First-principles data

compound; space group; case; functional; remark; result
ZnInS2; P-3m1; -; r2SCAN+rVV10; -; formation enthalpy -0.75 eV atom⁻¹
Ni9Zn2Ga6Al; P6/mmm; -; r2SCAN; -; formation enthalpy -0.34 eV atom⁻¹
LiBiS2; No. 141; -; HSE06 with spin-orbit coupling; -; calculated band-gap energy 0.12 eV
In8Ge7O24(CO4); No. 6; (10-1)-oriented surface; r2SCAN; may be polar; γ_surf 0.93 J/m2
Cs2Pd9Pt4Rh2Te30; P-3; -; r2SCAN+rVV10; -; magnetic moment per atom 0.00 Bohr magnetons per atom
LuAl23B48; No. 166; -; PBEsol; -; "shear modulus 122 GPa; Young's modulus (Y) 302 GPa"
tristrontium tungstate; No. 148; -; r2SCAN; -; magnetic moment per atom 0.00 Bohr magnetons per atom
Hg11MoTe4S8; No. 1; -; r2SCAN+rVV10; -; "largest atom-resolved magnetic moment 1.56 Bohr magnetons; net magnetization 0.00 T; spin polarization ratio at the Fermi energy (absolute value) 0.00 %; energy gain of the FM state over the most stable alternative spin configuration -8 meV per magnetic atom"
Ba2PtTiO6; Fm-3m; -; r2SCAN+rVV10; -; atomic volume 12.8 Å³ per atom
ThV2Si2N(101) surface; No. 123; -; r2SCAN; -; γ_surf 1.78 J/m2
NaLiRh5Au5In20; No. 8; -; r2SCAN; -; magnetic moment per atom 0.00 Bohr magnetons per atom
MnCoSb2; No. 164; -; r2SCAN; -; "largest atom-resolved magnetic moment 3.80 Bohr magnetons; net magnetization 0.67 T; spin polarization ratio at the Fermi energy (absolute value) 41 %; energy gain of the FM state over the most stable alternative spin configuration 51 meV per magnetic atom"